Calculated properties

crystal; space group; case; theory; remark; result
PbSe2(111) surface; C2/m; top layer Se, then Se and Pb, from the bulk band edges; HSE; -; electron affinity 4.11 eV
GdBr2F; P63/mmc; -; r²SCAN+rVV10; -; "energy above hull 0.0 meV/atom; cohesive energy 4.95 eV/atom; density 5.74 g/cm³"
2H-AlN; -; Be(Al)-V(N) pair; r²SCAN; -; "binding energy (positive if they attract) (Be_Al(0) + v_N(+2) → Be_Al–v_N(+2)) 2.68 eV; binding energy (positive if they attract) (Be_Al(0) + v_N(+1) → Be_Al–v_N(+1)) 2.17 eV; binding energy (positive if they attract) (Be_Al(-1) + v_N(+1) → Be_Al–v_N(0)) 1.46 eV; binding energy (positive if they attract) (Be_Al(-1) + v_N(0) → Be_Al–v_N(-1)) 0.59 eV"
cristobalite-like GeSe2; I-42d; Al on Ge's site, in the growth that favours it most; r²SCAN+rVV10 with HSE06 band edges; further charges may be stable; formation energy with Fermi level in mid gap 0.03 eV